DFT results

RhPtGa$_2$ (Fm-3m, No. 225)
functional: DFT (PBE)
cell volume per atom: 15 A^3/atom

Th$_2$AsON (Pmmn, No. 59)
functional: r2SCAN meta-GGA
cell volume per atom: 20 A^3/atom

LiCr$_2$F$_6$ (C2/c, No. 15)
functional: r2SCAN meta-GGA
ρ: 3.78 g/cm^3
ΔE vs. competing phases: 17 meV/atom
cohesive energy per atom: 4.53 eV per atom

Na$_2$Au$_3$Pb (R-3m, No. 166)
functional: r2SCAN meta-GGA
ρ: 10.41 g/cm^3
cohesive energy per atom: 2.82 eV per atom
D(E$_F$): 0.228 per eV per atom

Hf2Zr3N6 (C2/m)
functional: r2SCAN meta-GGA
ρ: 8.51 g/cm^3
ΔE vs. competing phases: 36 meV/atom
cohesive energy per atom: 7.17 eV per atom
D(E$_F$): 0.24 per eV per atom

CrGeO$_3$ (P2$_1$/c, No. 14)
functional: r²SCAN+U
ρ: 5.91 g/cm^3

Na$_3$Y$_3$C$_2$Cl$_4$ (P-3m1, No. 164)
functional: r2SCAN meta-GGA
incompressibility: 56 GPa

LaFe3Co2 (P6/mmm)
functional: DFT (PBE)
cell volume per atom: 15 A^3/atom

RbBaBiSnTe$_4$Se (Cmc2$_1$, No. 36)
functional: r²SCAN+rVV10
calculated bandgap energy: 0.2 eV

(H$_2$SO$_4$)(N$_3$S$_4$)(HSO$_4$) (P1, No. 1)
functional: r²SCAN+D4
formation energy: -0.6 eV per atom

TbPd5In4 (C2/m)
functional: DFT (PBE)
G: 27 GPa
Young's modulus: 75 GPa

wurtzite boron phosphide (P6$_3$mc, No. 186)
functional: DFT (PBE)
formation energy: -0.4 eV per atom
lab value: BP (phase not stated): formation enthalpy -27.6 kcal/mol, or -0.598 eV/atom (298 K, crystalline, fluorine bomb calorimetry)

lithium perrhenate (P3$_1$21, No. 152)
functional: r2SCAN meta-GGA
formation energy: -2.0 eV per atom
lab value: LiReO4 (phase not stated): formation enthalpy -1060.4 kJ/mol (298.15 K)

Li$_2$Pt$_3$Cu (P6$_3$/mmc, No. 194)
functional: r2SCAN meta-GGA
incompressibility: 145 GPa

HgPtF6 (C2/m)
functional: r2SCAN meta-GGA
ρ: 7.35 g/cm^3
ΔE vs. competing phases: 23 meV/atom
cohesive energy per atom: 2.99 eV per atom
lab value: HgPtF6 (LiSbF6 type, R-3): density 7.55 g/cm³ (powder)

LiCrVO$_3$ (C2, No. 5)
functional: PBE+U
net magnetic moment μ: 0.0 Bohr magnetons per atom

HfVF$_8$ (Cccm, No. 66)
functional: HSE06 hybrid DFT
calculated minimum vertical gap between the valence and conduction bands: 4.04 eV

PH3S (R3m)
functional: r²SCAN+D4
cell volume per atom: 15 A^3/atom

Mn$_5$Ni$_8$Ge$_3$ (Pm-3m, No. 221)
functional: r²SCAN+rVV10
cell volume per atom: 12 A^3/atom

Y$_4$Os$_3$Ga$_5$ (P-1, No. 2)
functional: r2SCAN meta-GGA
net magnetic moment μ: 0.0 Bohr magnetons per atom

VReO$_6$ (P1, No. 1)
functional: r2SCAN meta-GGA
ρ: 5.31 g/cm^3
ΔE vs. competing phases: 21 meV/atom
cohesive energy per atom: 5.64 eV per atom

YRh$_3$Tl$_2$ (C2/m, No. 12)
functional: r2SCAN meta-GGA
ρ: 12.33 g/cm^3
cohesive energy per atom: 4.48 eV per atom
D(E$_F$): 0.38 per eV per atom

LaAuS$_2$ (P2$_1$/c, No. 14)
functional: r2SCAN meta-GGA
cell volume per atom: 23 A^3/atom

LiCoVSiO$_6$ (C2, No. 5), gap: HSE06, wavelength: 589, thickness: 500
functional: r²SCAN+U with independent particles and HSE06's gap, where absorption reaches 1 per μm
remark: by direct transitions alone, 0.06 eV above the indirect gap
photon energy at which the absorption coefficient reaches 1 μm⁻¹: 3.30 eV